DFT results

| formula | symmetry | method | result |
|---|---|---|---|
| VCaSbO₆ | P3̄1c | DFT-r2SCAN | V 3d electron count per atom (filled states) 2.8; barycentre of the filled part of the V 3d band referenced to the valence band edge E_v -3.17 eV; Sb 5s electron count per atom (filled states) 0.7; barycentre of the filled part of the Sb 5s band referenced to the valence band edge E_v -7.19 eV; Sb 5p electron count per atom (filled states) 1.0; barycentre of the filled part of the Sb 5p band referenced to the valence band edge E_v -4.17 eV |
| GaCuLaGe₂ | I4̄m2 | DFT-r2SCAN | Ge 4p electron count per atom (filled states) 2.9; mean energy of the filled germanium 4p states measured from the Fermi level -3.47 eV |